Computed values

MgMnCoPt in P-42m, +2% isotropic strain within the (100) plane; r2SCAN; electronic density of states near the Fermi level (within about 0.4 eV) 0.629 states/eV per atom; spin polarisation in the vicinity of the Fermi level -40.42 %; maximum spin magnetic moment on a single atom 3.773 μB; energy relative to the unstrained structure 4.786 meV/atom; average in-plane normal stress (+ tensile, − compressive) 2.794 GPa
Au<sub>3</sub>Ga<sub>3</sub>S<sub>3</sub>Te<sub>2</sub>Se in Cm; LDA; electronic density of states near the Fermi level (within about 0.4 eV) 0.264 states/eV per atom
LaYPt<sub>4</sub>Ni<sub>6</sub> in Immm, NM calculation; HSE06; electronic density of states near the Fermi level (within about 0.4 eV) 0.454 states/eV per atom
Nb<sub>2</sub>FeNi<sub>9</sub> in P4/mmm, same cell size and shape as Zr<sub>2</sub>FeNi<sub>9</sub>; PBEsol; electronic density of states near the Fermi level (within about 0.4 eV) 1.163 states/eV per atom; spin polarisation in the vicinity of the Fermi level -26.27 %; maximum spin magnetic moment on a single atom 3.029 μB
Mn3GeN2 in P63/mmc; PBEsol; electronic density of states near the Fermi level (within about 0.4 eV) 0.770 states/eV per atom; spin polarisation in the vicinity of the Fermi level -12.87 %; maximum spin magnetic moment on a single atom 2.474 μB
Pu4LaCo3 in I4/mcm; PBEsol+SOC; electronic density of states near the Fermi level (within about 0.4 eV) 2.682 states/eV per atom; maximum spin magnetic moment on a single atom 4.473 μB; largest orbital moment magnitude on any atom 2.015 μB
PdSe<sub>2</sub> (palladium diselenide) in C2/m; r2SCAN; electronic density of states near the Fermi level (within about 0.4 eV) 0.372 states/eV per atom
MgTi<sub>2</sub>O<sub>4</sub> in Fd-3m, +2.4% axial strain along [111] at fixed cross-section; BEEF-vdW; electronic density of states near the Fermi level (within about 0.4 eV) 0.656 states/eV per atom
ZnAl<sub>2</sub>B<sub>6</sub> in P6/mmm, ordered, space group P6/mmm, 42% unlike pairs; TM; electronic density of states near the Fermi level (within about 0.4 eV) 0.113 states/eV per atom; energy difference ΔE with respect to the P6/mmm arrangement having 50% dissimilar-atom pairs -2.480 meV/atom
ordered FeIn<sub>0.5</sub>Ga<sub>1.5</sub>Se<sub>4</sub> in C2, in the ferromagnetic phase; WC; electronic density of states near the Fermi level (within about 0.4 eV) 0.354 states/eV per atom; spin polarisation in the vicinity of the Fermi level -94.59 %; maximum spin magnetic moment on a single atom 3.277 μB
ZrCrP in Pnma; HSE06; electronic density of states near the Fermi level (within about 0.4 eV) 0.253 states/eV per atom; maximum spin magnetic moment on a single atom 3.266 μB
AgPb<sub>2</sub>As<sub>3</sub> in Cc, same cell size and shape as AgGe<sub>2</sub>As<sub>3</sub>; PBEsol; electronic density of states near the Fermi level (within about 0.4 eV) 0.451 states/eV per atom
ordered NbW<sub>0.5</sub>Mo<sub>0.5</sub>Se<sub>4</sub> in Pmm2, +1.5% [100] uniaxial strain; r²SCAN+D3(BJ); electronic density of states near the Fermi level (within about 0.4 eV) 0.397 states/eV per atom; energy relative to the unstrained structure 1.944 meV/atom; σ (uniaxial, tension positive) 2.166 GPa
TaNb2Mo2W6 in Cm; PBEsol; electronic density of states near the Fermi level (within about 0.4 eV) 0.448 states/eV per atom
HfTi<sub>2</sub>PdNi<sub>3</sub>P<sub>4</sub> in Pm, -2% isotropic strain within the (001) plane; r2SCAN; electronic density of states near the Fermi level (within about 0.4 eV) 0.326 states/eV per atom; energy relative to the unstrained structure 10.97 meV/atom; average in-plane normal stress (+ tensile, − compressive) -6.412 GPa
TiPtGe in P-43m; r2SCAN; electronic density of states near the Fermi level (within about 0.4 eV) 0.502 states/eV per atom; relative energy vs. F-43m ordering 333.4 meV/atom